OFR2 run on Mg3Hf5ZrN3 (Cm) finished: electronic DOS in a window of about ±0.4 eV centered on the Fermi energy = 0.533 states/eV per atom
DFT (LDA) run on Hf2TiS4Se2 (Cm) (remark: doubtful: the gap is so narrow that the bands may be inverted) finished: effective mass of electrons = 0.59 m_0
SevenNet-0 (machine-learned potential) run on SrCaAu2Sn2 (P-3m1) finished: bulk modulus K = 50 GPa
DFT-PBEsol run on HfNbGe2 (R-3m) finished: electronic DOS in a window of about ±0.2 eV centered on the Fermi energy = 0.554 states/eV per atom, mean Fermi velocity ⟨vF⟩ = 4.077 10⁵ m/s, shear modulus (VRH average) = 57.91 GPa, Young's modulus (Voigt–Reuss–Hill average) = 152.6 GPa, stiffness matrix element C11 = 216.0 GPa, stiffness matrix element C12 = 79.78 GPa
TASK run on InB4As2P3 (R3m) finished: calculated energy band gap = 0.00 eV
HSEsol run on Cs2AuCl (Fm-3m) finished: min. optical phonon freq. at Γ (imag. as negative) = 54.61 cm⁻¹
DFT-r2SCAN run on V2Co (I4/mcm) finished: electronic DOS in a window of about ±0.2 eV centered on the Fermi energy = 1.079 states/eV per atom
DFT-PBEsol run on MgV2S5O (Cm) finished: cell volume per atom = 19.0 Å^3/atom